Simulation summary

Calculations on Sn7Co2Ca3 [Cmmm] with DFT-r2SCAN (remark: the magnetic order is undecided) yield a net magnetic moment μ of 0.00 μB per atom.